Calculated properties

## amorphous SiO2 with 4.1 OH per nm², reaction Ru(dmbd)(CO)3 → Ru(dmbd)(CO)2* + CO (Ru(dmbd)(CO)3 = tricarbonyl(2,3-dimethylbutadiene)ruthenium) at a full inhibitor layer of (dimethylamino)trimethylsilane (bound by SiMe3(NMe2) + H* → SiC3H9* + C2H7N; 2.8 per nm²), less one molecule per cell,, 1.45 nm² cell, gas at 10 Pa
transition-state theory on rev-vdW-DF2//r²SCAN+rVV10 results
remark: not checked against measurements; a spectator ligand has slipped on or left its metal; from a constrained structure, not a true saddle; one patch of a glass that a learned potential made; the constraint may raise the top; the slab has a lower form; the true top may be higher; with estimated vibrations
log10 of the net rate per site in s⁻¹, ignoring competing reactions (150 °C): -33.0
log10 of the net rate per site in s⁻¹, ignoring competing reactions (250 °C): -27.4
log10 of the net rate per site in s⁻¹, ignoring competing reactions (350 °C): -23.5

## amorphous Al₂O₃ with 7.2 OH/nm², reaction [C6H6N]* + Ru(tmm)(CO)3 → [C6H6N]Ru(tmm)(CO)2* + CO (Ru(tmm)(CO)3 = tricarbonyl(trimethylenemethane)ruthenium) at a full inhibitor layer of aniline (bound by aniline + OH* → C6H6N* + H2O; 4.5 per nm²), less one molecule per cell,, supercell area 1.11 nm², p_gas = 10 Pa
transition-state theory on optB88-vdW//r²SCAN+rVV10 results
remark: not checked against measurements; an unconfirmed saddle; one patch of a glass that a learned potential made; the slab has a lower form; with estimated vibrations
log10 of the net rate per site in s⁻¹, ignoring competing reactions (150 °C): -13.3
log10 of the net rate per site in s⁻¹, ignoring competing reactions (250 °C): -11.1
log10 of the net rate per site in s⁻¹, ignoring competing reactions (350 °C): -9.5

## pristine Ru(0001), reaction HfCp(NMe2)3 → Hf(C5H5)(NMe2)2* + NMe2* (HfCp(NMe2)3 = (cyclopentadienyl)tris(dimethylamido)hafnium) at a full inhibitor layer of pyridine (bound by pyridine → pyridine*; 2.5 per nm²), supercell area 1.57 nm², p_gas = 10 Pa
transition-state theory on rev-vdW-DF2//r²SCAN+rVV10 results
remark: not checked against measurements; the inhibitors move aside, over an unknown barrier; the product can fall back, so it assumes a further step that takes 1 s; with estimated vibrations
log10 of the net rate per site in s⁻¹, ignoring competing reactions (150 °C): -20.4
log10 of the net rate per site in s⁻¹, ignoring competing reactions (250 °C): -20.4
log10 of the net rate per site in s⁻¹, ignoring competing reactions (350 °C): -20.4

## bare W(110), reaction SiH(NMe2)3 → Si(NMe2)3* + H* (SiH(NMe2)3 = tris(dimethylamino)silane) at a full inhibitor layer of butanethiol (bound by BuSH → C4H9* + S* + ½ H2; 2.7 per nm²), 1.48 nm² cell, gas at 10 Pa
transition-state theory on optB88-vdW//r²SCAN+rVV10 results
remark: not checked against measurements; with estimated vibrations
log10 of the net rate per site in s⁻¹, ignoring competing reactions (150 °C): -11.9
log10 of the net rate per site in s⁻¹, ignoring competing reactions (250 °C): -10.4
log10 of the net rate per site in s⁻¹, ignoring competing reactions (350 °C): -9.4

## amorphous Si₃N₄ film surface with NH₂ and NH site densities of 4.3 and 4.3 nm⁻², respectively, reaction N-H* + Mo(cht)(CO)3 → N-Mo(CO)3(cht·H)* (Mo(cht)(CO)3 = tricarbonyl(cycloheptatriene)molybdenum), supercell area 1.16 nm², p_gas = 10 Pa
transition-state theory on HSE06-D3(BJ)//r²SCAN+rVV10 results
remark: r2SCAN+rVV10 missed its lab check on sticking probabilities; a higher saddle may lie on the way; a lower path may exist; its edge-sharing tetrahedra may be unusually reactive; one patch of a glass that a learned potential made; the product can fall back, so it assumes a further step that takes 1 s; the slab has a lower form; with estimated vibrations
log10 of the net rate per site in s⁻¹, ignoring competing reactions (150 °C): -17.3
log10 of the net rate per site in s⁻¹, ignoring competing reactions (250 °C): -16.8
log10 of the net rate per site in s⁻¹, ignoring competing reactions (350 °C): -16.5
log10 of the net rate per site in s⁻¹, ignoring competing reactions (450 °C): -16.2

## amorphous HfO2 with 6.7 OH per nm², reaction HfCl4 → HfCl3* + Cl* at a full inhibitor layer of bis(dimethylamino)dimethylsilane (bound by SiMe2(NMe2)2 + H* → SiC4H12N* + C2H7N; 1.7 per nm²), 1.19 nm² cell, gas at 10 Pa
transition-state theory on r²SCAN+rVV10 results
remark: not checked against measurements; includes a rearrangement of the surface; one patch of a glass that a learned potential made; the product can fall back, so it assumes a further step that takes 1 s; with estimated vibrations
log10 of the net rate per site in s⁻¹, ignoring competing reactions (150 °C): -10.8
log10 of the net rate per site in s⁻¹, ignoring competing reactions (250 °C): -8.5
log10 of the net rate per site in s⁻¹, ignoring competing reactions (350 °C): -6.9

## bare TiN(100), reaction MoO2Cl2 → MoO2Cl* + Cl* at a full inhibitor layer of 1,2,4-triazole (bound by triazole → C2H2N3* + ½ H2; 5.6 per nm²), 1.78 nm² cell, gas at 10 Pa
transition-state theory on rev-vdW-DF2//r²SCAN+rVV10 results
remark: not checked against measurements; its electronic state is in doubt; the product can fall back, so it assumes a further step that takes 1 s; with estimated vibrations
log10 of the net rate per site in s⁻¹, ignoring competing reactions (250 °C): -13.4
log10 of the net rate per site in s⁻¹, ignoring competing reactions (400 °C): -12.9
log10 of the net rate per site in s⁻¹, ignoring competing reactions (550 °C): -13.1